First-principles data

RbSiH3 (silyl rubidium) in P2_1/m, No. 11 | N12 | formation energy: 0.0 eV per atom
B4P2BiSb in P-4m2, No. 115 | MS0 | formation energy: 0.2 eV per atom
CuPt7 in Fm-3m, No. 225 | DFT-PBEsol | formation energy: -0.1 eV per atom
Ge2SSe2Te in P3m1, No. 156 | DFT (r2SCAN) (remark: doubtful: it includes the strain energy of another functional's geometry) | formation energy: -0.1 eV per atom
YScGa2N4 in P4mm | DFT-PBEsol | formation energy: -1.0 eV per atom
AuZrGe2 in P4/nmm, No. 129 | hybrid DFT (HSE06) | formation energy: -0.5 eV per atom
NbMoAl6 in P4/mmm | DFT-PBEsol | formation energy: -0.3 eV per atom
PdNiIn2 in P4/mmm | vdW-DF-cx | formation energy: -0.3 eV per atom
ErSF in P4/nmm, No. 129 | DFT-PBEsol (remark: not the ground state) | formation energy: -2.9 eV per atom
Al2PtNb in P4/mmm, No. 123 | DFT-PBEsol | formation energy: -0.6 eV per atom
Cs2POF5 in I4mm, No. 107 | DFT (r2SCAN) (remark: doubtful: two programs disagree under PBEsol) | formation energy: -2.9 eV per atom
GaAlNb5Ta3Ge2 in P1, No. 1 | DFT-PBEsol | formation energy: -0.3 eV per atom
FeAlB2O6 in R-3, No. 148 | hybrid DFT (HSE06) (remark: not the ground state) | formation energy: -2.5 eV per atom
Al6Zr2Sc in P6/mmm, No. 191 | PET-OMat-S (machine-learned potential) | formation energy: -0.5 eV per atom
AlPSiS in P3m1, No. 156 | RPA@r²SCAN | formation energy: -0.7 eV per atom
KIn2TaSe4 in I-42m | WC | formation energy: -0.6 eV per atom
ScClIBr in C2 | rVV10 | formation energy: -2.0 eV per atom
Ni5Pt in P4/mmm, No. 123 | DFT-PBEsol | formation energy: 0.0 eV per atom
MoWS4 in Amm2, No. 38 | rVV10 | formation energy: -0.9 eV per atom
GaBa2O4 in I4/mmm, No. 139 | SevenNet-0 (machine-learned potential) | formation energy: -2.2 eV per atom
Hg3ZnS3Te in Pmn2_1, No. 31 | PET-OMat-S+D3(BJ) (machine-learned potential) | formation energy: -0.3 eV per atom
Al3Pd6Nb2Ta in Cmmm, No. 65 | SCAN (remark: doubtful: it includes the strain energy of another functional's geometry) | formation energy: -0.7 eV per atom
BiLa4AsSb2 in P2/m, No. 10 | DFT-PBEsol | formation energy: -1.3 eV per atom
PbInSb in P6_3mc, No. 186 | hybrid DFT (HSE06) | formation energy: 0.0 eV per atom